DFT results

We ran r²SCAN+rVV10 on the (11$\bar{1}$) face of GdRb$_{3}$Br$_{6}$ (No. 5) and found that its surface energy is 0.2 J/m².